Computed values

* Ti(N(CH3)2)2Cl2 adsorbed on Al-terminated Al3Ti(110) precovered with 2.9 N(CH3)2 per nm², periodic surface cell of 1.4 square nanometres: rev-vdW-DF2 (remark: the layer rearranges into a higher form than its reference, and a lower one may exist) Ti–C bond length in the adsorbate 2.63 angstrom, largest Ti-Cl bond length inside the adsorbate 2.61 angstrom